Simulation summary

| compound | system | functional | remark | rate of change of the diffusion barrier with equibiaxial tensile strain in the (001) plane, lowest value over orientations [meV/%] | rate of change of the diffusion barrier with equibiaxial tensile strain in the (001) plane, highest value over orientations [meV/%] | minimum strain derivative of the migration barrier over orientations, uniaxial stress along [110] (tensile strain positive) [meV/%] | upper limit over orientations of the slope of hopping barrier versus tensile strain, uniaxial loading along [110] [meV/%] |
|---|---|---|---|---|---|---|---|
| cubic Sc2O3 | migration of the Fe(Sc)–Vac(Sc) pair, path: the lowest for long-range travel, charge -3 | HSE06 | a rival form or path lies close; the supercell may bias an open shell's anisotropy; not checked against measurements | -37 | 125 | -56 | 96 |